HSE06 on r2SCAN geometries gives InP (F-43m) with Se on 3.7% of the P sites (7.3×10²⁰ cm⁻³) (periodic array of neutral dopants, at the undoped r2SCAN+rVV10 lattice, no spin-orbit coupling) (remark: not checked against measurements) a free-electron density normalized to the dopant density (n/N_dop) of 1 and a calculated band gap E_g of the undoped host of 1.401 eV. rev-vdW-DF2 gives (CH3)3CNH ligand loss from Mo((CH3)3CNH)(NH)* to give Mo(NH)* and (CH3)3CNH* on the Mo/N-terminated β-Mo2N(001) surface (remark: this method missed its lab check; no saddle was found on the path) a maximum energy along the proposed reaction path, relative to the adsorbed reactant of 1.18 eV.